First-principles data

According to LDA+U, Ba2CuS3 (space group Immm) has a DOS within ~0.2 eV of EF of 0.128 states/eV per atom.